Calculations on gaseous MnF3⁻ (sextet, anion of: manganese trifluoride) with ωB97X-D3(BJ) yield a Mn-F distance (center to ligand) of 1.923 Å and a F-Mn-F angle of 120 degrees.
With LC-ωPBE-D3(BJ)/SMD//B3LYP-D4, we obtain for the aqueous cleavage of the Si-O bond of Si(OH)3-OH by acetic acid (3 further explicit waters, etchant at 1 mol/L, an alternative to the lowest path found, associative path) (remark: this method missed its lab check) a Gibbs energy barrier at 25 °C (largest rise from the reactants or any minimum reached first) of 73.0 kJ/mol.